Calculated properties

Ni (111) (space group Fm-3m), 6.0 Å thick layer / AM05 / surface energy 2.67 J/m2 [observed: Ni (Fm-3m): mean surface energy = 2.28 J/m² (crystal-vapor)]
PbSi5C6 (10-10) (space group P31m), 9.6 Å thick layer / SevenNet-l3i5+D3(BJ) (machine-learned potential) / surface energy 2.95 J/m2
ScPdZn (100) (space group Cmcm), 8.5 Å thick layer / PBEsol / surface energy 1.61 J/m2
rhombohedral Bi (10-11), 15.1 Å thick layer / optB86b-vdW (remark: doubtful: it includes the strain energy of another functional's geometry) / surface energy 0.51 J/m2 [observed: Bi (phase not stated): mean surface energy = 0.55 J/m² (523 K)]
Mn2PAs (space group Pmc21), (010) surface, 5.9 Å film / PBEsol / surface energy 2.29 J/m2
příbramite (CuSbSe2), (010) facet, 6.1 Å thick layer / r2SCAN (remark: doubtful: it includes the strain energy of another functional's geometry) / surface energy 0.31 J/m2
Ti3MoCo2 (space group Fmm2), (110) surface, 4.3 Å film / PBE / surface energy 2.12 J/m2
Cu2Al3 (0001) (space group P-3m1), 15.0 Å thick layer / EAM (force field) / surface energy 0.99 J/m2
VNbO4 (010) (space group P21/c), 7.1 Å thick layer / PBE (remark: doubtful: it includes the strain energy of another functional's geometry) / surface energy 0.95 J/m2
Sr2HfZrO6 (100) (space group I4/m), 8.6 Å thick layer / MACE-MPA-0+D3(BJ) (machine-learned potential) / surface energy 1.45 J/m2
Mg2CdHgTe4 (space group Cm), (010) surface, 9.3 Å film / PET-OMat-S (machine-learned potential) / surface energy 0.22 J/m2
wurtzite InAs (10-10) (space group P63mc), 3.7 Å thick layer / PBE / surface energy 0.36 J/m2 [observed: InAs (F-43m): surface energy = 0.43 J/m² (single crystal, (110) face, indentation)]
Co2B (101) (space group I4/mcm), 8.1 Å thick layer / PBE / surface energy 2.67 J/m2
w-BN (10-10) (space group P63mc), 6.6 Å thick layer / non-SCC DFTB+LJ (tight binding) / surface energy -1.95 J/m2
CdHgS2 (100) (space group Pca21), 3.6 Å thick layer / r²SCAN+D3(BJ) (remark: doubtful: it includes the strain energy of another functional's geometry) / surface energy 0.35 J/m2
PdNiSi2 (space group Pmn21), (010) surface, 16.1 Å film / PBE / surface energy 1.67 J/m2
cubic PdSe2 (110), 8.8 Å thick layer / LDA (remark: doubtful: it includes the strain energy of another functional's geometry) / surface energy 0.77 J/m2
CaLaAlO4 (100) (space group I4mm), 3.7 Å thick layer / r2SCAN / surface energy 1.23 J/m2
HfTiSi2 (space group Pmc21), (010) surface, 15.4 Å film / r2SCAN (remark: doubtful: it includes the strain energy of another functional's geometry) / surface energy 2.52 J/m2
rutile VO2 (001) (space group P42/mnm), 4.3 Å thick layer / RPBE (remark: doubtful: it includes the strain energy of another functional's geometry) / surface energy 1.18 J/m2
CdHgTe2 (11-20) (space group P3m1), 9.2 Å thick layer / PBEsol+D3(BJ) (remark: doubtful: it includes the strain energy of another functional's geometry) / surface energy 0.38 J/m2
famatinite-type Cu3SbSe4 (100), 8.4 Å thick layer / WC (remark: doubtful: it includes the strain energy of another functional's geometry) / surface energy 0.67 J/m2
Fe2CoCu (110) (space group Pmmm), 8.3 Å thick layer / EAM (force field) / surface energy 1.50 J/m2
tetragonal AgInS2 (110), 6.2 Å thick layer / PBEsol / surface energy 0.42 J/m2